Simulation summary

Within r²SCAN with semicore states, an O atom (bonded to 2 In and 1 Zn at 1.94 to 2.17 Å) in amorphous phase of InGaZnO₄ (270 K/ps quench) (no defects, quench #8) (remark: such values missed their lab check; a learned potential made the glass) is found to have an electric quadrupole coupling constant C_Q of the O-17 nucleus of 4.19 MHz.